Computed values

| crystal | case | theory | remark | result |
|---|---|---|---|---|
| amorphous Ga2O3 | Ga atom (bonded to 5 O at 1.83 to 2.22 Å), defect-free, quenched sample 8 | DFT (r2SCAN) | such values missed their lab check; a learned potential made the glass | ⁷¹Ga quadrupolar coupling constant C_Q 21.6 MHz; quadrupolar asymmetry parameter η<sub>Q</sub> 0.62 |
| amorphous InGaZnO_x (In/Ga/Zn molar ratio 1/4/1) | Ga atom (bonded to 4 O and 1 H; to 4 O without the defect; 1.76 Å from the defect) at interstitial H (charge -1; as H on metal; nearest metals Ga at 1.7 Å, Ga at 1.8 Å, Ga at 2.6 Å, Zn at 2.7 Å and In at 3.1 Å) | HSE06 on r2SCAN geometries | such values missed their lab check; a learned potential made the glass; usually not the lowest form at this charge; the sign means little, as η is near 1 | ⁷¹Ga quadrupolar coupling constant C_Q -12.2 MHz |
| non-crystalline Ga-Zn oxide of metal composition Ga:Zn = 1:2 | Ga atom (bonded to 4 O; 3.79 Å from the defect) at interstitial H (charge -1; as H on metal; nearest metals Ga at 1.5 Å, Ga at 2.6 Å, Zn at 2.9 Å, Zn at 3.0 Å and Ga at 3.1 Å) | HSE06 on r2SCAN geometries | such values missed their lab check; a learned potential made the glass; usually not the lowest form at this charge; includes a lasting rearrangement of the glass | ⁷¹Ga quadrupolar coupling constant C_Q 12.6 MHz |
| amorphous In-Ga oxide (In:Ga = 2:1) | Ga atom (bonded to 6 O; 3.66 Å from the defect) at an O vacancy holding two H (charge 0; as two H on metals; the missing O was bonded to 2 In and 2 Ga; nearest metals Ga at 2.0 Å, Ga at 2.0 Å, In at 2.6 Å, In at 2.6 Å and Ga at 3.5 Å) | LAK on r2SCAN geometries | such values missed their lab check; a learned potential made the glass; the sign means little, as η is near 1 | ⁷¹Ga quadrupolar coupling constant C_Q 12.7 MHz |
| amorphous In-Ga-Zn oxide (In:Ga:Zn = 1:2:1) | Ga atom (bonded to 5 O; 2.38 Å from the defect) at interstitial H (charge +1; as a hydroxyl; nearest metals Ga at 2.4 Å, Zn at 2.6 Å, Ga at 2.7 Å, Ga at 3.3 Å and In at 3.4 Å) | LAK on r2SCAN geometries | such values missed their lab check; a learned potential made the glass | ⁷¹Ga quadrupolar coupling constant C_Q -12.0 MHz |
| non-crystalline In-Ga oxide of metal composition In:Ga = 1:5 | Ga atom (bonded to 4 O at 1.82 to 1.89 Å) (the 4th highest in coupling of 5 such), undefected host, quenched structure no. 6 | DFT (r2SCAN) | such values missed their lab check; a learned potential made the glass | ⁷¹Ga quadrupolar coupling constant C_Q -15.3 MHz; quadrupolar asymmetry parameter η<sub>Q</sub> 0.19 |
| amorphous In-Ga oxide (In:Ga = 1:1) | Ga atom (bonded to 4 O; 3.00 Å from the defect) at interstitial H (charge -1; as a hydroxyl; nearest metals Ga at 2.4 Å, In at 2.5 Å, In at 2.6 Å, Ga at 2.6 Å and Ga at 2.8 Å) | LAK on r2SCAN geometries | such values missed their lab check; a learned potential made the glass; it may ionize in a larger cell; metals trap two of the electrons, and in HSE06 such forms are almost never as stable as charge +1; includes a lasting rearrangement of the glass | ⁷¹Ga quadrupolar coupling constant C_Q 25.8 MHz |
| amorphous Ga-Zn oxide (Ga:Zn = 2:1) | Ga atom (bonded to 4 O; 3.47 Å from the defect) at an O vacancy holding one H (charge +1; as H on metal; the missing O was bonded to 3 Ga; nearest metals Ga at 1.6 Å, Ga at 2.7 Å, Ga at 3.2 Å, Ga at 3.4 Å and Zn at 3.4 Å) | DFT (r2SCAN) | such values missed their lab check; a learned potential made the glass; the sign means little, as η is near 1 | ⁷¹Ga quadrupolar coupling constant C_Q 13.9 MHz; quadrupolar asymmetry parameter η<sub>Q</sub> 0.93 |
| amorphous InGaZnO_x (In/Ga/Zn molar ratio 1/3/2) | Ga atom (with a share of the trapped electrons; neighbours O at 1.87, 1.94 and 1.98 Å; nearest metal In at 2.69 Å; 2.42 Å from the defect) at interstitial H (charge -1; as a hydroxyl; nearest metals Ga at 2.4 Å, Ga at 2.7 Å, Ga at 2.7 Å, Zn at 2.7 Å and Zn at 2.7 Å) | LAK on r2SCAN geometries | such values missed their lab check; a learned potential made the glass; metals trap two of the electrons, and in HSE06 such forms are almost never as stable as charge +1; includes a lasting rearrangement of the glass | ⁷¹Ga quadrupolar coupling constant C_Q -32.6 MHz; quadrupolar asymmetry parameter η<sub>Q</sub> 0.30 |
| amorphous InGaZnO_x (In/Ga/Zn molar ratio 2/1/2) | Ga atom (bonded to 5 O; 3.97 Å from the defect) at interstitial H (charge -1; as H on metal; nearest metals Zn at 1.7 Å, Zn at 1.8 Å, In at 3.0 Å, Ga at 3.0 Å and In at 3.2 Å) | LAK on r2SCAN geometries | such values missed their lab check; a learned potential made the glass; usually not the lowest form at this charge; the sign means little, as η is near 1 | ⁷¹Ga quadrupolar coupling constant C_Q 16.6 MHz |
| non-crystalline Ga-Zn oxide of metal composition Ga:Zn = 5:1 | Ga atom (bonded to 4 O at 1.82 to 1.89 Å), undefected host, quenched structure no. 3 | HSE06 on r2SCAN geometries | such values missed their lab check; a learned potential made the glass | ⁷¹Ga quadrupolar coupling constant C_Q -17.4 MHz |
| amorphous In-Ga-Zn oxide (In:Ga:Zn = 1:3:6) | Ga atom (bonded to 5 O at 1.85 to 2.02 Å), defect-free, quenched sample 5 | DFT (r2SCAN) | such values missed their lab check; a learned potential made the glass | ⁷¹Ga quadrupolar coupling constant C_Q -16.5 MHz; quadrupolar asymmetry parameter η<sub>Q</sub> 0.30 |
| amorphous In-Ga-Zn oxide (In:Ga:Zn = 3:2:1) | Ga atom (with a share of the trapped electrons; neighbours O at 1.81, 1.88 and 1.89 Å; nearest metal Zn at 2.70 Å; 3.35 Å from the defect) at interstitial H (charge -1; as a hydroxyl; nearest metals Zn at 2.2 Å, Zn at 2.4 Å, Zn at 2.5 Å, In at 3.0 Å and In at 3.1 Å) | DFT (r2SCAN) | such values missed their lab check; a learned potential made the glass; the structure isn't a minimum in HSE06; it may ionize in a larger cell; metals trap two of the electrons, and in HSE06 such forms are almost never as stable as charge +1 | ⁷¹Ga quadrupolar coupling constant C_Q 17.4 MHz; quadrupolar asymmetry parameter η<sub>Q</sub> 0.26 |
| amorphous InGaZnO_x (In/Ga/Zn molar ratio 1/1/2) | Ga atom (bonded to 4 O; 2.54 Å from the defect) at interstitial H (charge -1; as H on metal; nearest metals Zn at 1.6 Å, Zn at 1.9 Å, Ga at 2.5 Å, Zn at 2.6 Å and Ga at 3.0 Å) | DFT (r2SCAN) | such values missed their lab check; a learned potential made the glass; usually not the lowest form at this charge | ⁷¹Ga quadrupolar coupling constant C_Q -22.2 MHz; quadrupolar asymmetry parameter η<sub>Q</sub> 0.71 |
| amorphous Ga-Zn oxide (Ga:Zn = 1:1) | Ga atom (bonded to 4 O; 3.99 Å from the defect) at interstitial H (charge +1; as a hydroxyl; nearest metals Ga at 2.4 Å, Zn at 2.6 Å, Zn at 2.6 Å, Ga at 2.6 Å and Zn at 2.7 Å) | HSE06 on r2SCAN geometries | such values missed their lab check; a learned potential made the glass | ⁷¹Ga quadrupolar coupling constant C_Q 23.4 MHz |
| am-InGaZnO<sub>4</sub> | Ga atom (bonded to 4 O; 3.91 Å from the defect) at interstitial H (charge +1; as a hydroxyl; nearest metals Ga at 2.5 Å, Ga at 2.5 Å, In at 2.8 Å, In at 2.8 Å and Ga at 3.2 Å) | LAK on r2SCAN geometries | such values missed their lab check; a learned potential made the glass; includes a lasting rearrangement of the glass | ⁷¹Ga quadrupolar coupling constant C_Q 13.3 MHz |
| non-crystalline In-Ga oxide of metal composition In:Ga = 1:2 | Ga atom (bonded to 4 O; 2.62 Å from the defect) at interstitial H (charge -1; as H on metal; nearest metals In at 1.8 Å, Ga at 1.9 Å, Ga at 2.6 Å, In at 2.7 Å and Ga at 3.2 Å) | DFT (r2SCAN) | such values missed their lab check; a learned potential made the glass; usually not the lowest form at this charge | ⁷¹Ga quadrupolar coupling constant C_Q 21.7 MHz; quadrupolar asymmetry parameter η<sub>Q</sub> 0.83 |
| amorphous InGaZnO_x (In/Ga/Zn molar ratio 4/1/1) | Ga atom (bonded to 5 O at 1.84 to 2.03 Å), undefected host, quenched structure no. 6 | DFT (r2SCAN) | such values missed their lab check; a learned potential made the glass | ⁷¹Ga quadrupolar coupling constant C_Q -21.0 MHz; quadrupolar asymmetry parameter η<sub>Q</sub> 0.34 |
| amorphous InGaZnO_x (In/Ga/Zn molar ratio 2/3/1) | Ga atom (bonded to 4 O; 3.75 Å from the defect) at an O vacancy (charge +2; the missing O was bonded to 2 Ga and 1 Zn; nearest metals Ga at 1.7 Å, Ga at 2.3 Å, Zn at 2.5 Å, Ga at 3.4 Å and Zn at 3.7 Å) | HSE06 on r2SCAN geometries | such values missed their lab check; a learned potential made the glass; includes a lasting rearrangement of the glass | ⁷¹Ga quadrupolar coupling constant C_Q 10.9 MHz |
| amorphous InGaZnO_x (In/Ga/Zn molar ratio 2/1/3) | Ga atom (bonded to 4 O at 1.86 to 1.88 Å), undefected host, quenched structure no. 6 | DFT (r2SCAN) | such values missed their lab check; a learned potential made the glass | ⁷¹Ga quadrupolar coupling constant C_Q 10.0 MHz; quadrupolar asymmetry parameter η<sub>Q</sub> 0.75 |
| amorphous InGaZnO_x (In/Ga/Zn molar ratio 3/1/1) | Ga atom (bonded to 5 O; 2.97 Å from the defect) at interstitial H (charge -1; as a hydroxyl; nearest metals Zn at 2.6 Å, In at 2.9 Å, In at 2.9 Å, Ga at 3.0 Å and In at 3.1 Å) | HSE06 on r2SCAN geometries | such values missed their lab check; a learned potential made the glass; it may ionize in a larger cell; metals trap two of the electrons, and in HSE06 such forms are almost never as stable as charge +1 | ⁷¹Ga quadrupolar coupling constant C_Q 15.6 MHz |
| non-crystalline In-Ga oxide of metal composition In:Ga = 3:1 | Ga atom (bonded to 6 O at 1.87 to 2.17 Å), undefected host, quenched structure no. 5 | HSE06 on r2SCAN geometries | such values missed their lab check; a learned potential made the glass | ⁷¹Ga quadrupolar coupling constant C_Q 13.8 MHz |
| non-crystalline Ga-Zn oxide of metal composition Ga:Zn = 1:5 | Ga atom (bonded to 4 O; 2.75 Å from the defect) at an O vacancy holding two H (charge +2; as one H on metal and a hydroxyl; the missing O was bonded to 2 Ga and 1 Zn; nearest metals Ga at 1.7 Å, Zn at 2.0 Å, Ga at 2.9 Å, Zn at 3.0 Å and Ga at 3.3 Å) | DFT (r2SCAN) | such values missed their lab check; a learned potential made the glass | ⁷¹Ga quadrupolar coupling constant C_Q 24.1 MHz; quadrupolar asymmetry parameter η<sub>Q</sub> 0.28 |